Calculated properties

Formula, Case, Functional, Remark, "Energy gain on adsorption of an isolated atom, E(slab) + E(free atom) − E(adatom/slab) [eV]"
"lone Ir atom adsorbed on Cl-covered Si(100)-2×1 (two Cl per dimer, one on each Si atom)", including any reaction with the surface, DFT (PBEsol), "the same calculation in r2SCAN+rVV10 missed its lab check; an atom lies within the surface; it reacts with the surface, and a lower structure may well be missing", 7.02
single Cu adatom on α-cristobalite SiO2(101) with 4.9 Cl per nm², unreacted with the surface, rev-vdW-DF2, the same calculation in r2SCAN+rVV10 missed its lab check, 0.19
isolated Ti adatom on the bare AlN(10-10) surface, unreacted with the surface, r2SCAN+rVV10, this method missed its lab check, 3.65